According to GFN1-xTB (tight binding), ordered Ge0.5Si0.5C (R3m) ((11-20) biaxial strain, ε = +1%) has a total energy per atom referenced to zero strain of 3.015 meV/atom and an average of the two in-plane principal stresses (tension taken as positive) of 4.031 GPa.

At the PBE level, aluminium orthophosphate (P21) (+3% biaxial strain parallel to (010), zero out-of-plane strain) shows a total energy per atom referenced to zero strain of 4.563 meV/atom and an average of the two in-plane principal stresses (tension taken as positive) of 1.582 GPa.